{"formula": "bcc Li(110)/cubic ZrRu(110)", "xc": "r²SCAN+rVV10", "work of separation [J/m²]": 2.17, "shortest distance across [Å]": 2.68, "contact potential [eV]": -0.982}
{"formula": "hexagonal NiSb(10-10)/cubic YB6(111)", "xc": "r²SCAN+rVV10", "work of separation [J/m²]": 0.704, "shortest distance across [Å]": 2.44, "contact potential [eV]": 0.516}
{"formula": "hexagonal HfMnGe", "sg": "P-62m", "xc": "r²SCAN", "shear modulus [GPa]": 83, "Young's modulus [GPa]": 203}
{"formula": "trigonal Ge2As2Te5(0001)/orthorhombic K2S3(110)", "xc": "r²SCAN+rVV10", "work of separation [J/m²]": 0.240, "shortest distance across [Å]": 3.28, "interface dipole [eV]": 0.740}
{"formula": "Os(0001) coating on rhombohedral oxyfluoride-structured YOF(0001)", "xc": "r²SCAN+rVV10", "remark": "this method failed a lab check: a work of adhesion's change between two substrates", "work of separation [J/m²]": 0.570, "work of adhesion (at most twice the metal's surface energy) [J/m²]": 0.565, "contact angle [degrees]": 148}
{"formula": "Fm-3m Pd(110) on R-3m TlErS2(0001)", "xc": "r²SCAN+rVV10 with HSE06 band edges", "remark": "this method failed a lab check: a barrier's change between two metals on one substrate; 4f levels left out", "electron barrier [eV]": 1.27, "hole barrier [eV]": 0.546}
{"formula": "Cc Cu2GeS3(010) on Pm-3m BaSnO3(110)", "xc": "r²SCAN+rVV10", "work of separation [J/m²]": 1.07, "shortest distance across [Å]": 1.66, "interface dipole [eV]": 0.550}
{"formula": "cubic Rb2Se(110)/orthorhombic LiC(011) interface, fit 2", "xc": "r²SCAN+rVV10 with HSE06 band edges", "valence offset (film less substrate) [eV]": 1.83, "conduction offset (film less substrate) [eV]": -0.181}
{"formula": "fcc Pt(100)/monoclinic Ga4GeO8(20-1)", "xc": "r²SCAN+rVV10", "remark": "this method failed a lab check: work of separation", "work of separation [J/m²]": 0.638}
{"formula": "PbSnO3/LaScO3 on PbSnO3(001)", "xc": "a dielectric-dependent hybrid + SOC", "remark": "this method failed a lab check: barrier for electrons", "electron barrier from the first layer into the second [eV]": 2.48}
{"formula": "P63/mmc Zr(10-11) on Pnma SrIn2O4(100)", "xc": "r²SCAN+rVV10", "remark": "this method failed a lab check: work of separation", "work of separation [J/m²]": 4.56}
{"formula": "B2 HoRh(110)/CsCl-type NdZn(100)", "xc": "r²SCAN+rVV10", "work of separation [J/m²]": 2.53, "shortest distance across [Å]": 2.43, "contact potential [eV]": -0.343}
{"formula": "bcc K(100) on a rhombohedral MgCN2(01-12) substrate", "xc": "r²SCAN+rVV10 with HSE06 band edges", "remark": "this method failed a lab check: a barrier's change between two metals on one substrate", "electron barrier [eV]": 0.888, "hole barrier [eV]": 4.14}
{"formula": "Os(0001) contact to PdS2 monolayer", "xc": "r²SCAN+rVV10", "remark": "the sheet didn't stay whole", "unrelaxed work of separation [J/m²]": 2.07, "spacing [Å]": 2.24, "work function of the contact [eV]": 5.47, "change of vacuum level on adding the sheet [eV]": -0.501}
{"formula": "MoSi2N4/WTe2 heterobilayer", "xc": "r²SCAN+rVV10 with HSE06 band edges", "electron barrier from the lower sheet into the upper [eV]": -0.0557}
{"formula": "cubic Nb3Sn(100) on a chalcopyrite CuAlTe2(001) substrate", "xc": "r²SCAN+rVV10 with HSE06 band edges", "remark": "this method failed a lab check: a barrier's change between two metals on one substrate", "electron barrier [eV]": 1.44, "hole barrier [eV]": 0.668}
{"formula": "In0.0625Al0.125Ga0.8125N/AlGaN (37.5% Al) on GaN(10−10)", "xc": "HSE06 + SOC", "electron barrier from the first layer into the second [eV]": 0.396, "calculated first layer's gap [eV]": 3.19, "calculated second layer's gap [eV]": 3.82}
{"formula": "hexagonal SrPd5(10-10)/trigonal CaMg2As2(10-11)", "xc": "r²SCAN+rVV10", "remark": "this method failed a lab check: work of separation", "work of separation [J/m²]": 2.10}
{"formula": "Cmc21 BaMgF4(010) on P42/mnm SnO2(100)", "xc": "r²SCAN+rVV10 with HSE06 band edges", "valence offset (film less substrate) [eV]": -1.78, "conduction offset (film less substrate) [eV]": 4.84}
{"formula": "tetragonal Bi2O2Te(103)/cubic BaSnO3(110) interface", "xc": "r²SCAN+rVV10 with HSE06 band edges", "valence offset (film less substrate) [eV]": 2.22, "conduction offset (film less substrate) [eV]": -0.161}
{"formula": "cubic Ir(100)/orthorhombic KNbO3(010)", "xc": "r²SCAN+rVV10", "remark": "this method failed a lab check: work of separation", "work of separation [J/m²]": 1.33}
{"formula": "Pb(111) on Li2SiO3(100) (lithium metasilicate structure)", "xc": "r²SCAN+rVV10", "spacing [Å]": 3.06}
{"formula": "trigonal barium metaantimonate (BaSb2O6)", "sg": "P-31m", "xc": "HSE06", "calculated band gap [eV]": 4.83}
{"formula": "I41/amd CaCrO4(110) on Pnma LaYO3(110)", "xc": "r²SCAN+rVV10 with HSE06 band edges", "valence offset (film less substrate) [eV]": -1.66, "conduction offset (film less substrate) [eV]": -4.45}